First-principles data

| Crystal | Case | Functional | Remark | Result |
|---|---|---|---|---|
| carbon–strontium neutral-atom pair in isolation | lowest electronic state found, positive if the Sr end is positive | scalar-relativistic r²SCAN | - | μ(R = 0.9 Å) 3.05 D; μ(R = 1 Å) 4.11 D; μ(R = 1.1 Å) 5.03 D; μ(R = 1.2 Å) 5.68 D; μ(R = 1.3 Å) 6.07 D; μ(R = 1.4 Å) 6.37 D |
| gaseous BH2OH | - | PBE0-D3(BJ) | - | permanent electric dipole moment 1.53 D; highest occupied molecular orbital energy -8.88 eV; calculated HOMO-LUMO gap (E_LUMO − E_HOMO) 8.33 eV; vibrational zero-point energy 93.1 kJ mol⁻¹; S°(298 K) 230 J/(mol K) |
| gaseous Ge(OMe)4 | - | PBE0-D3(BJ) | - | total dipole moment 0.04 D; highest occupied molecular orbital (HOMO) energy -8.12 eV; calculated frontier orbital energy gap 7.87 eV; zero-point correction 443.4 kJ mol⁻¹; S°(298 K) 492 J/(mol K); harmonic frequency of the strongest IR band 1105 1/cm |
| cadmium–osmium neutral-atom pair in isolation | lowest electronic state found, positive if the Os end is positive | scalar-relativistic r²SCAN | - | μ(R = 2.6 Å) -0.28 D |
| gaseous Si(GeH3)Cl3 | name: trichloro(germyl)silane | ωB97M-V without VV10//ωB97X-D3(BJ) | - | total dipole moment 1.45 D |
| gaseous AlH(SMe) | name: hydrido(methanethiolato)aluminium | ωB97M-V without VV10//ωB97X-D3(BJ) | - | total dipole moment 1.92 D |
| an isolated pair of neutral N and Cu atoms | lowest electronic state found, positive if the Cu end is positive | scalar-relativistic r²SCAN | - | μ(R = 0.125 Å) -0.32 D; μ(R = 0.15 Å) 0.29 D; μ(R = 0.2 Å) 0.63 D; μ(R = 0.25 Å) 0.39 D; μ(R = 0.3 Å) -0.04 D; μ(R = 0.35 Å) -0.51 D |
| gaseous W(CO)4(NCMe) | name: (acetonitrile)tetracarbonyltungsten | ωB97M-V without VV10//ωB97X-D3(BJ) | - | total dipole moment 10.67 D |
| gaseous Sc(CH3)Cp2 | - | ωB97X-D3(BJ) | - | permanent dipole moment 1.49 D |
| an isolated pair of neutral Zr and Au atoms | lowest electronic state found, positive if the Au end is positive | scalar-relativistic r²SCAN | - | μ(R = 1.4 Å) -1.62 D; μ(R = 1.5 Å) -1.96 D; μ(R = 1.6 Å) -2.25 D; μ(R = 1.8 Å) -2.04 D; μ(R = 2 Å) -1.48 D; μ(R = 2.2 Å) -1.51 D |
| gaseous Mo(iPrCp)2 | name: bis(isopropylcyclopentadienyl)molybdenum | ωB97M-V without VV10//ωB97X-D3(BJ) | - | total dipole moment 0.80 D |
| gaseous Zn(allyl)Me | - | PBE0-D3(BJ) | - | total dipole moment 0.99 D; highest occupied molecular orbital (HOMO) energy -6.27 eV; calculated frontier orbital energy gap 5.86 eV; zero-point correction 274.8 kJ mol⁻¹; S°(298 K) 372 J/(mol K); harmonic frequency of the strongest IR band 1695 1/cm |
| gallium–xenon neutral-atom pair in isolation | lowest electronic state found, positive if the Xe end is positive | scalar-relativistic r²SCAN | - | μ(R = 2.2 Å) 3.74 D; μ(R = 2.4 Å) 3.11 D; μ(R = 2.6 Å) 2.51 D; μ(R = 2.8 Å) 1.97 D; μ(R = 3 Å) 1.50 D; μ(R = 3.25 Å) 1.04 D |
| gaseous Nb(OEt)5 | name: pentaethoxoniobium | ωB97M-V without VV10//ωB97X-D3(BJ) | - | total dipole moment 1.40 D |
| gaseous GeH2Et2 | name: diethylgermane | ωB97M-V without VV10//ωB97X-D3(BJ) | - | total dipole moment 0.75 D |
| gaseous SeHI | name: hydridoiodoselenium | ωB97M-V without VV10//ωB97X-D3(BJ) | - | total dipole moment 0.78 D |
| gaseous Se(vinyl)2 | - | PBE0-D3(BJ) | - | total dipole moment 0.80 D; highest occupied molecular orbital (HOMO) energy -6.12 eV; calculated frontier orbital energy gap 5.58 eV; zero-point correction 223.2 kJ mol⁻¹; S°(298 K) 344 J/(mol K); harmonic frequency of the strongest IR band 1666 1/cm |
| gaseous CrO2(SiH2Cl)Cl | - | ωB97X-D3(BJ) | a species has a lower, rearranged form | permanent dipole moment 1.57 D |
| tellurium–lutetium neutral-atom pair in isolation | lowest electronic state found, positive if the Lu end is positive | scalar-relativistic r²SCAN | - | μ(R = 1.5 Å) 0.11 D; μ(R = 1.6 Å) 1.08 D; μ(R = 1.8 Å) 2.94 D; μ(R = 2 Å) 4.23 D; μ(R = 2.2 Å) 5.04 D; μ(R = 2.4 Å) 5.75 D |
| gaseous InMe3(CO) | name: carbonyltrimethylindium | ωB97M-V without VV10//ωB97X-D3(BJ) | - | total dipole moment 1.14 D |
| gaseous Mo(NtBu)2H(NMe2) | - | PBE0-D3(BJ) | - | total dipole moment 2.14 D; highest occupied molecular orbital (HOMO) energy -6.56 eV; calculated frontier orbital energy gap 5.51 eV; zero-point correction 899.0 kJ mol⁻¹; S°(298 K) 599 J/(mol K); harmonic frequency of the strongest IR band 1273 1/cm |
| gaseous Cu(hfac)2(C2H4) | hfac: hexafluoroacetylacetonato | PBE0-D3(BJ) | - | total dipole moment 1.02 D; highest occupied molecular orbital (HOMO) energy -8.01 eV; calculated frontier orbital energy gap 4.76 eV; zero-point correction 493.8 kJ mol⁻¹; S°(298 K) 809 J/(mol K); harmonic frequency of the strongest IR band 1240 1/cm |
| argon–selenium neutral-atom pair in isolation | lowest electronic state found, positive if the Se end is positive | scalar-relativistic r²SCAN | - | μ(R = 1.1 Å) -2.78 D; μ(R = 1.2 Å) -2.93 D; μ(R = 1.3 Å) -3.06 D; μ(R = 1.4 Å) -3.16 D; μ(R = 1.5 Å) -3.22 D; μ(R = 1.6 Å) -3.24 D |
| gaseous SnCl | name: tin monochloride | ωB97M-V without VV10//ωB97X-D3(BJ) | - | total dipole moment 2.60 D |